At the MACE-MPA-0+D3(BJ) (machine-learned potential) level, ordered AlAs0.5Sb0.5 (space group No. 160) ((10-10)-plane biaxial strain: +0.8%) shows a lowest zone-centre optic mode frequency (negative when imaginary) of 59.97 cm^-1.
According to DFT (PBE), ordered AlP0.5As0.5 (space group No. 156) (biaxially strained by +3.6% in the (0001) plane, cell otherwise fixed) has a lowest zone-centre optic mode frequency (negative when imaginary) of 92.00 cm^-1 and a mean clamped-ion dielectric constant of 9.112.
According to DFT (PBEsol), aluminum diboride (space group No. 191) (biaxially strained by -4.5% in the (0001) plane, cell otherwise fixed) has a lowest zone-centre optic mode frequency (negative when imaginary) of 356.4 cm^-1.
At the r2SCAN meta-GGA level, ordered Al0.5Ga0.5N (space group No. 156) ((11-20)-plane biaxial strain: -2%) shows a lowest zone-centre optic mode frequency (negative when imaginary) of 189.2 cm^-1.